1. CoCp2 adsorbed on bare NiAl(110), coverage 1.08 × 10¹⁴ cm⁻², molecular state: r²SCAN+rVV10 min. nonbonded d(H···Ni), H in adsorbate, Ni in surface 2.84 Å, largest Co-C bond length change upon adsorption -0.076 Å, largest change in C-C bond length on adsorption 0.020 Å